HSE06 gives CrPS3 (Pnma) a calculated least direct gap of 1.38 eV.

r2SCAN gives TmCu4Ag (F-43m) a bulk modulus of 124 GPa.